Simulation summary

Within r2SCAN meta-GGA, Ba-site K (K_Ba) in double perovskite ReCdBa2O6 (1 in 8) is found to have a D(E) averaged from about 0.4 eV below to about 0.4 eV above E_F of 0.363 states/eV per atom, a spin polarization P close to the Fermi level of 76.08 %, a cell spin magnetic moment of 3 μB and a largest atomic spin magnetic moment of 0.410 μB.

Ba2PtSi (space group Amm2) was studied in r²SCAN+SOC, where its D(E) averaged from about 0.4 eV below to about 0.4 eV above E_F equals 0.576 states/eV per atom.

Within HSE06 hybrid DFT, Hf substituting for Sc (3-fold site) in Sc3P2Bi (space group P63/mmc) (1 in 18) is found to have a D(E) averaged from about 0.4 eV below to about 0.4 eV above E_F of 0.298 states/eV per atom.

Within r2SCAN meta-GGA, neutral antisite Au on the In sublattice (Au_In) (site 1 of 5) in SnIn5Au3 (space group P3m1) (36-atom cell) is found to have a D(E) averaged from about 0.4 eV below to about 0.4 eV above E_F of 0.338 states/eV per atom.

K2TaSnO6 (space group Fm-3m) was studied in HSE06 hybrid DFT, where its D(E) averaged from about 0.4 eV below to about 0.4 eV above E_F equals 0.414 states/eV per atom.

Within r2SCAN meta-GGA, W3NbS8 (space group Pm) is found to have a D(E) averaged from about 0.4 eV below to about 0.4 eV above E_F of 0.262 states/eV per atom.

A neutral Sc-site vacancy (V_Sc) (site 3 of 3) in Sc5Se8 (space group C2/m) (26-atom cell) was studied in r2SCAN meta-GGA (remark: doubtful: the cell, or its vacuum, may be too small for this result), where its D(E) averaged from about 0.4 eV below to about 0.4 eV above E_F equals 0.430 states/eV per atom.

Within DFT-LDA, SnNiY (space group P31m) is found to have a D(E) averaged from about 0.4 eV below to about 0.4 eV above E_F of 0.462 states/eV per atom.